Task: estimate the r²SCAN+rVV10 result for orthorhombic Na₂RbP (Pmmn).
Answer: total magnetic moment per atom 0.00 μB per atom